* tetragonal YPd$_{5}$Al$_{2}$ (I4/mmm, #139): DFT (r2SCAN) average DOS within approximately ±0.2 eV of the Fermi level 0.261 states/eV per atom